Simulation summary

Within transition-state theory on optB88-vdW//r2SCAN+rVV10, the reaction [C6H6N]* + AlCl3 → Cl* + [C6H6N]AlCl2 at a full inhibitor layer of aniline (bound by aniline → C6H6N* + ½ H2; 5.4 per nm²) on bare Cu(111) (1.48 nm² cell, gas at 10 Pa) (remark: not checked against measurements; a lower path may exist; a surface atom is drawn up, over an unknown barrier; an inhibitor lifts off the surface, over an unknown barrier; from a constrained structure, not a true saddle; includes a rearrangement of the surface; with estimated vibrations) is found to have a log10 of the rate constant of the reaction from the adsorbed state in s⁻¹ (250 °C) of -10.5.

The reaction O-[C10H23Si]* + Hf(NMe2)4 → O-Hf(NMe2)3* + [C10H23Si]NMe2 (Hf(NMe2)4 = tetrakis(dimethylamido)hafnium) at a full inhibitor layer of (dimethylamino)dimethyl(octyl)silane (bound by SiMe2(nOct)(NMe2) + H* → SiC10H23* + C2H7N; 2.8 per nm²), less one molecule per cell, on a-SiO2 with a surface OH coverage of 4.1 per nm² (A = 1.45 nm², P = 10 Pa) was studied in transition-state theory on HSE06-D3(BJ)//r2SCAN+rVV10 (remark: not checked against measurements; a higher saddle may lie on the way; an unconfirmed saddle; one patch of a glass that a learned potential made; the reference layer relaxed to a lower form; the slab has a lower form; with estimated vibrations), where its log10 of the rate constant of the reaction from the adsorbed state in s⁻¹ (250 °C) equals -16.1.